Simulation summary

RPBE run on ordered Al1.5In0.5NAs (space group P3m1, trigonal) (remark: doubtful: it includes the strain energy of another functional's geometry) finished: mixing energy relative to Al2NAs and In2NAs in the P3m1 structure = -14.74 meV/atom